DFT results

According to r2SCAN, the O atom (of those within 4 Å) whose 1s level changes most at interstitial H (charge -1) in amorphous In-Ga-Zn-O (In:Ga:Zn = 2:3:1) (remark: such values missed their lab check; a learned potential made the glass; some sites aren't minima in HSE06; some sites include a lasting rearrangement of the glass; most sites probably have a lower form) has a mean magnitude of the ¹⁷O quadrupolar coupling constant C_Q over the 11 sites coordinated by 1 In and 2 Ga of 5.07 MHz and a size of the quadrupole coupling C_Q of ¹⁷O, mean over the 3 sites where it's bonded to 1 In, 1 Ga and 1 Zn of 5.24 MHz.
At the HSE06 on r²SCAN geometries level, the O atom (of those within 4 Å) whose 1s level changes most at an O vacancy holding one H (charge +1) in amorphous GaZnO_x (Ga/Zn = 1/2) (remark: such values missed their lab check; a learned potential made the glass; some sites include a lasting rearrangement of the glass) shows a mean abs(C_Q) of ¹⁷O over 21 sites of 3.40 MHz, an unsigned ¹⁷O QCC (C_Q), min. over 21 sites of 1.67 MHz, a highest absolute value of C_Q(¹⁷O) across 21 sites of 6.16 MHz, a site-to-site variation in the absolute ¹⁷O quadrupole coupling constant C_Q (1σ, 21 sites) of 1.40 MHz, a mean magnitude of the ¹⁷O quadrupolar coupling constant C_Q over the 5 sites coordinated by 1 Ga and 2 Zn of 4.92 MHz and a mean magnitude of the ¹⁷O quadrupolar coupling constant C_Q over the 10 sites coordinated by 1 Ga and 3 Zn of 2.51 MHz.
According to HSE06 on r²SCAN geometries, the O atom (of those within 4 Å) whose 1s level changes most at an O vacancy holding one H (charge -1; with two electrons trapped on metals) in a-In2O3 (remark: such values missed their lab check; a learned potential made the glass; most sites may ionize in a larger cell; some sites aren't minima in HSE06; some sites include a lasting rearrangement of the glass; most sites are probably less stable than at charge +1) has a mean abs(C_Q) of ¹⁷O over 9 sites of 3.52 MHz, an unsigned ¹⁷O QCC (C_Q), min. over 9 sites of 1.66 MHz, a highest absolute value of C_Q(¹⁷O) across 9 sites of 5.12 MHz, a site-to-site variation in the absolute ¹⁷O quadrupole coupling constant C_Q (1σ, 9 sites) of 1.28 MHz, a ⟨abs(C_Q)⟩ of ¹⁷O over 5 sites bonded to 3 In of 4.00 MHz and a ⟨abs(C_Q)⟩ of ¹⁷O over 4 sites bonded to 4 In of 2.91 MHz.
According to r2SCAN, the O atom (of those within 4 Å) whose 1s level changes most at an O vacancy (charge +2) in amorphous In-Ga-Zn-O (In:Ga:Zn = 1:1:2) (remark: such values missed their lab check; a learned potential made the glass; some sites aren't minima in HSE06; most sites include a lasting rearrangement of the glass) has a mean abs(C_Q) of ¹⁷O over 35 sites of 3.37 MHz, an unsigned ¹⁷O QCC (C_Q), min. over 35 sites of 1.57 MHz, a highest absolute value of C_Q(¹⁷O) across 35 sites of 6.44 MHz, a site-to-site variation in the absolute ¹⁷O quadrupole coupling constant C_Q (1σ, 35 sites) of 1.29 MHz, a mean magnitude of the ¹⁷O quadrupolar coupling constant C_Q over the 3 sites coordinated by 1 Ga and 2 Zn of 4.49 MHz and a mean magnitude of the ¹⁷O quadrupolar coupling constant C_Q over the 5 sites coordinated by 1 Ga and 3 Zn of 2.58 MHz.
At the r2SCAN level, a hydroxyl's O at an O vacancy holding two H (charge +2) in amorphous In-Ga-Zn oxide (In:Ga:Zn = 5:1:6) (remark: such values missed their lab check; a learned potential made the glass; some sites include a lasting rearrangement of the glass) shows a mean abs(C_Q) of ¹⁷O over 7 sites of 4.43 MHz, an unsigned ¹⁷O QCC (C_Q), min. over 7 sites of 2.70 MHz, a highest absolute value of C_Q(¹⁷O) across 7 sites of 6.27 MHz and a site-to-site variation in the absolute ¹⁷O quadrupole coupling constant C_Q (1σ, 7 sites) of 1.39 MHz.
At the LAK on r²SCAN geometries level, a hydroxyl's O at interstitial H (charge -1; with two electrons trapped on metals) in low-density a-InGaZnO4 (ρ = 5.24 g/cm³) (remark: such values missed their lab check; a learned potential made the glass; some sites may ionize in a larger cell; some sites aren't minima in HSE06; most sites include a lasting rearrangement of the glass; most sites are probably less stable than at charge +1) shows a mean abs(C_Q) of ¹⁷O over 34 sites of 6.30 MHz, an unsigned ¹⁷O QCC (C_Q), min. over 34 sites of 4.29 MHz, a highest absolute value of C_Q(¹⁷O) across 34 sites of 7.51 MHz and a site-to-site variation in the absolute ¹⁷O quadrupole coupling constant C_Q (1σ, 34 sites) of 0.89 MHz.
At the r2SCAN level, the O atom (of those within 4 Å) whose 1s level changes most at an O vacancy holding one H (charge +1) in amorphous InZnO_x (In/Zn = 2/1) (remark: such values missed their lab check; a learned potential made the glass; some sites aren't minima in HSE06; some sites include a lasting rearrangement of the glass) shows a mean abs(C_Q) of ¹⁷O over 24 sites of 2.90 MHz, an unsigned ¹⁷O QCC (C_Q), min. over 24 sites of 0.64 MHz, a highest absolute value of C_Q(¹⁷O) across 24 sites of 5.46 MHz, a site-to-site variation in the absolute ¹⁷O quadrupole coupling constant C_Q (1σ, 24 sites) of 1.32 MHz, a ⟨abs(C_Q)⟩ of ¹⁷O over 6 sites bonded to 3 In of 4.46 MHz and a mean magnitude of the ¹⁷O quadrupolar coupling constant C_Q over the 6 sites coordinated by 3 In and 1 Zn of 2.20 MHz.
According to LAK on r²SCAN geometries, a hydroxyl's O at interstitial H (charge +1) in amorphous In-Ga oxide (In:Ga = 1:5) (remark: such values missed their lab check; a learned potential made the glass; some sites include a lasting rearrangement of the glass) has a mean abs(C_Q) of ¹⁷O over 32 sites of 5.98 MHz, an unsigned ¹⁷O QCC (C_Q), min. over 32 sites of 3.28 MHz, a highest absolute value of C_Q(¹⁷O) across 32 sites of 7.94 MHz, a site-to-site variation in the absolute ¹⁷O quadrupole coupling constant C_Q (1σ, 32 sites) of 1.03 MHz, a ⟨abs(C_Q)⟩ of ¹⁷O over 14 sites bonded to 2 Ga of 6.53 MHz and a mean magnitude of the ¹⁷O quadrupolar coupling constant C_Q over the 5 sites coordinated by 2 In and 1 Ga of 5.88 MHz.
At the r2SCAN level, the O atom (of those within 4 Å) whose 1s level changes most at an O vacancy (charge +2) in amorphous InGaO_x (In/Ga = 1/2) (remark: such values missed their lab check; a learned potential made the glass; some sites include a lasting rearrangement of the glass) shows a mean magnitude of the ¹⁷O quadrupolar coupling constant C_Q over the 6 sites coordinated by 2 In and 2 Ga of 1.76 MHz and a mean magnitude of the ¹⁷O quadrupolar coupling constant C_Q over the 16 sites coordinated by 1 In and 2 Ga of 5.31 MHz.
According to HSE06 on r²SCAN geometries, the O atom (of those within 4 Å) whose 1s level changes most at an O vacancy (charge +2) in amorphous In-Ga-Zn-O (In:Ga:Zn = 2:1:2) (remark: such values missed their lab check; a learned potential made the glass; some sites include a lasting rearrangement of the glass) has a mean abs(C_Q) of ¹⁷O over 31 sites of 3.80 MHz, an unsigned ¹⁷O QCC (C_Q), min. over 31 sites of 1.72 MHz, a highest absolute value of C_Q(¹⁷O) across 31 sites of 6.45 MHz, a site-to-site variation in the absolute ¹⁷O quadrupole coupling constant C_Q (1σ, 31 sites) of 1.47 MHz, a mean magnitude of the ¹⁷O quadrupolar coupling constant C_Q over the 3 sites coordinated by 2 In and 1 Ga of 3.95 MHz and a size of the quadrupole coupling C_Q of ¹⁷O, mean over the 5 sites where it's bonded to 2 In, 1 Ga and 1 Zn of 2.94 MHz.
At the LAK on r²SCAN geometries level, the O atom (of those within 4 Å) whose 1s level changes most at an O vacancy (charge +2) in amorphous In-Ga-Zn-O (In:Ga:Zn = 1:2:1) (remark: such values missed their lab check; a learned potential made the glass; some sites aren't minima in HSE06; some sites include a lasting rearrangement of the glass) shows a mean abs(C_Q) of ¹⁷O over 34 sites of 4.00 MHz, an unsigned ¹⁷O QCC (C_Q), min. over 34 sites of 1.36 MHz, a highest absolute value of C_Q(¹⁷O) across 34 sites of 6.24 MHz, a site-to-site variation in the absolute ¹⁷O quadrupole coupling constant C_Q (1σ, 34 sites) of 1.38 MHz, a mean magnitude of the ¹⁷O quadrupolar coupling constant C_Q over the 6 sites coordinated by 2 Ga and 1 Zn of 4.97 MHz and a mean magnitude of the ¹⁷O quadrupolar coupling constant C_Q over the 3 sites coordinated by 2 Ga and 2 Zn of 3.58 MHz.
At the HSE06 on r²SCAN geometries level, the O atom (of those within 4 Å) whose 1s level changes most at interstitial H (charge -1) in amorphous InGaO_x (In/Ga = 2/1) (remark: such values missed their lab check; a learned potential made the glass; some sites aren't minima in HSE06; some sites include a lasting rearrangement of the glass; most sites probably have a lower form) shows a ⟨abs(C_Q)⟩ of ¹⁷O over 6 sites bonded to 3 In of 5.93 MHz, a mean magnitude of the ¹⁷O quadrupolar coupling constant C_Q over the 6 sites coordinated by 3 In and 1 Ga of 2.43 MHz and a ⟨abs(C_Q)⟩ of ¹⁷O over 4 sites bonded to 4 In of 2.99 MHz.